Compound	Symmetry	System	Method	Remark	Result
AgTa<sub>3</sub>	Pm-3n, No. 223	-	HSE06 hybrid DFT	-	density of states N(E) averaged over approximately E<sub>F</sub> ± 0.2 eV 1.028 states/eV per atom
Ti3NbC2N2	R-3m	on the lattice of Zr3NbC2N2	r2SCAN meta-GGA	-	density of states N(E) averaged over approximately E<sub>F</sub> ± 0.2 eV 0.480 states/eV per atom
InCuPtHf	F-43m, No. 216	-	HSE06 hybrid DFT	-	density of states N(E) averaged over approximately E<sub>F</sub> ± 0.2 eV 0.222 states/eV per atom; average band velocity magnitude at E<sub>F</sub> 5.723 10⁵ m/s
BiSnCu	R-3m, No. 166	on the lattice of NiSnBi	HSE06+D3(BJ)	-	density of states N(E) averaged over approximately E<sub>F</sub> ± 0.2 eV 0.337 states/eV per atom
Ti<sub>2</sub>PBi	P6<sub>3</sub>/mmc, No. 194	on the lattice of Ti2PSb	vdW-DF2	-	density of states N(E) averaged over approximately E<sub>F</sub> ± 0.2 eV 0.469 states/eV per atom
SnMoZrS<sub>6</sub>	P3m1, No. 156	-	rev-vdW-DF2	-	density of states N(E) averaged over approximately E<sub>F</sub> ± 0.2 eV 0.233 states/eV per atom
Hf6P2As	P-62m	-	r2SCAN meta-GGA	-	density of states N(E) averaged over approximately E<sub>F</sub> ± 0.2 eV 0.640 states/eV per atom
Ru9Ni	P-6m2	-3.6% biaxial strain in the (0001) plane, other dimensions held	r2SCAN meta-GGA	-	density of states N(E) averaged over approximately E<sub>F</sub> ± 0.2 eV 0.792 states/eV per atom; E(ε) − E(0) 96.54 meV per atom; mean biaxial stress (tension positive) -35.15 GPa
AlPt<sub>8</sub>	I4/mmm, No. 139	-3% uniaxial strain along [001], other dimensions held	OFR2	-	density of states N(E) averaged over approximately E<sub>F</sub> ± 0.2 eV 0.859 states/eV per atom; E(ε) − E(0) 14.79 meV per atom; tension-positive uniaxial stress -11.03 GPa
Pd<sub>2</sub>CoTi<sub>2</sub>Si<sub>4</sub>	P-3m1, No. 164	+1.6% uniaxial strain along [11-20], other dimensions held	HSE06 hybrid DFT	-	density of states N(E) averaged over approximately E<sub>F</sub> ± 0.2 eV 0.486 states/eV per atom; E(ε) − E(0) 2.963 meV per atom; tension-positive uniaxial stress 3.641 GPa
AgNbGe<sub>2</sub>	P4/nmm, No. 129	-	LAK	-	density of states N(E) averaged over approximately E<sub>F</sub> ± 0.2 eV 0.331 states/eV per atom
YHg2Ga2	I4/mmm	on the lattice of YZn2Ga2	WC	-	density of states N(E) averaged over approximately E<sub>F</sub> ± 0.2 eV 0.249 states/eV per atom
GaNiPtRh	F-43m, No. 216	+0.75% biaxial strain in the (110) plane	HSE06 hybrid DFT	-	density of states N(E) averaged over approximately E<sub>F</sub> ± 0.2 eV 0.373 states/eV per atom; spin polarisation in the vicinity of the Fermi level -68.50 %; max. atomic spin moment m<sub>s</sub> 1.156 μB
W2Pt4Ni3	C2/m	-2.4% uniaxial strain along [100]	DFT (PBEsol)	-	density of states N(E) averaged over approximately E<sub>F</sub> ± 0.2 eV 0.461 states/eV per atom; E(ε) − E(0) 7.787 meV per atom; tension-positive uniaxial stress -7.629 GPa
SnAlSc<sub>6</sub>	P4/mmm, No. 123	+3% shear strain between [001] and [100]	HSE06 hybrid DFT	doubtful: the cells may differ in a second way, such as a distortion that only some of them made, so their differences needn't come from the stated change	density of states N(E) averaged over approximately E<sub>F</sub> ± 0.2 eV 1.178 states/eV per atom; E(ε) − E(0) 1.830 meV per atom; shear component of the stress tensor 1.365 GPa
TiC	P6<sub>3</sub>/mmc, No. 194	at 6 GPa	WC	-	density of states N(E) averaged over approximately E<sub>F</sub> ± 0.2 eV 0.254 states/eV per atom; average band velocity magnitude at E<sub>F</sub> 4.367 10⁵ m/s
Co3NiGe4	Pm	-	DFT (PBEsol)	-	density of states N(E) averaged over approximately E<sub>F</sub> ± 0.2 eV 0.493 states/eV per atom
Zn<sub>3</sub>Ta	P-6m2, No. 187	-	DFT (PBEsol)	-	density of states N(E) averaged over approximately E<sub>F</sub> ± 0.2 eV 0.530 states/eV per atom; average band velocity magnitude at E<sub>F</sub> 5.239 10⁵ m/s; G<sub>VRH</sub> 39.23 GPa; Young's modulus E in the Hill approximation 106.2 GPa; elastic tensor component C<sub>11</sub> 162.0 GPa; elastic tensor component C<sub>12</sub> 126.6 GPa
MnLaNP	P4/nmm, No. 129	-	HSE06 hybrid DFT	-	density of states N(E) averaged over approximately E<sub>F</sub> ± 0.2 eV 0.076 states/eV per atom; spin polarisation in the vicinity of the Fermi level 49.09 %; max. atomic spin moment m<sub>s</sub> 2.097 μB
AlPtLa	C2/m, No. 12	-	r2SCAN meta-GGA	-	density of states N(E) averaged over approximately E<sub>F</sub> ± 0.2 eV 0.541 states/eV per atom; G<sub>VRH</sub> 33.11 GPa; Young's modulus E in the Hill approximation 86.67 GPa; Poisson's ratio (Voigt–Reuss–Hill average) 0.309; longitudinal sound velocity v<sub>l</sub> (polycrystalline) 3.743 km s⁻¹; polycrystalline shear wave velocity 1.969 km s⁻¹
Al<sub>3</sub>Ag<sub>7</sub>	C2/m, No. 12	-	DFT-LDA	doubtful	density of states N(E) averaged over approximately E<sub>F</sub> ± 0.2 eV 0.240 states/eV per atom
2H-NbS<sub>2</sub>	-	-	rSCAN	-	density of states N(E) averaged over approximately E<sub>F</sub> ± 0.2 eV 0.889 states/eV per atom
GaPtLaN	P4/nmm, No. 129	+2.4% uniaxial strain along [100]	r2SCAN meta-GGA	-	density of states N(E) averaged over approximately E<sub>F</sub> ± 0.2 eV 0.314 states/eV per atom; E(ε) − E(0) 2.883 meV per atom; tension-positive uniaxial stress 2.291 GPa
SnAu<sub>2</sub>Sb	P4/mmm, No. 123	+0.8% uniaxial strain along [110]	MS-PBEl	-	density of states N(E) averaged over approximately E<sub>F</sub> ± 0.2 eV 0.434 states/eV per atom; average band velocity magnitude at E<sub>F</sub> 11.69 10⁵ m/s; E(ε) − E(0) 0.772 meV per atom; tension-positive uniaxial stress 1.332 GPa